Computed values

Within HSE06 hybrid DFT, a substitutional Al impurity at the Hf site adjacent to a substitutional N impurity at the O site in HfO2 [Pca21, No. 29] (charge +3, spin 1/2, on the O site with 3 Hf at a mean 2.10 Å, about C1 symmetry, nucleus: O with 1 N at 1.35 Å and 2 Hf at 2.21 to 2.29 Å, 1.35 Å from the atom with the most spin) (remark: the electron may be partly the host's own) is found to have a N_p↑ − N_p↓ in the atom's PAW sphere of 0.085 electrons.